## TiReS$_4$ (space group P$\bar{3}$m1), P = 4 GPa
HSE06 results
net spin moment: 0.13 μB/atom

## FeCl2, sheet
r2SCAN results
remark: doubtful: this method may have relaxed the cell to another structure than the given one
net spin moment: 1.33 μB/atom

## FeCo$_8$ (space group I4/mmm), +2% [110] uniaxial strain, lateral dimensions fixed
HSE06 results
net spin moment: 1.99 μB/atom

## Sr$_2$Fe$_2$BiSbN (space group Cm)
r2SCAN results
net spin moment: 0.04 μB/atom

## SrCaLa$_2$CoTe$_2$O$_{12}$ (space group R3)
r2SCAN50 results
net spin moment: 0.16 μB/atom

## UNi$_4$In (space group F$\bar{4}$3m)
PBEsol+U results
net spin moment: 0.04 μB/atom

## CsFeI3 (space group P63/mmc), spins ferromagnetic
HSE06 results
net spin moment: 0.80 μB/atom

## CaMn$_2$O$_5$ (space group Pmmn), +3% axial strain in the [001] direction
PBEsol results
net spin moment: 0.00 μB/atom

## CdGd$_3$O (space group R$\bar{3}$m), -3% axial strain in the [0001] direction
r2SCAN results
net spin moment: 0.00 μB/atom

## Ta$_2$MnOs (space group P4/mmm)
r2SCAN results
net spin moment: 0.00 μB/atom

## Nb$_5$Fe$_4$Au (space group P4/mmm)
PBEsol results
remark: doubtful
net spin moment: 0.36 μB/atom

## NaRuBiSbO$_6$ (space group R3), (0001)-plane biaxial strain: +2.4%, cell clamped out of plane
optPBE-vdW results
net spin moment: 0.10 μB/atom